Calculations on the initial uptake of MoOF4 with no inhibitor on (100) face of Cu₂O with 5.6 bridging OH groups per square nanometer, as a model of natively oxidized copper, against amorphous SiO₂ with 4.1 OH groups per square nanometer (gas-phase precursor at a pressure of 10 Pa) with transition-state theory on rev-vdW-DF2//r2SCAN+rVV10 (no better than guessing on published processes) (remark: this method missed its lab check on sticking probabilities; first steps on ideal surfaces, not a film's selectivity; one patch of a glass that a learned potential made; the slab has a lower form; this approach missed its lab check on selectivity) yield a log10 of the uptake rate on oxidised Cu over that on SiO₂ at 250 °C of 0.6, a log10 of the uptake rate on oxidised Cu over that on SiO₂ at 400 °C of 1.0 and a log10 of the uptake rate on oxidised Cu over that on SiO₂ at 550 °C of 1.0.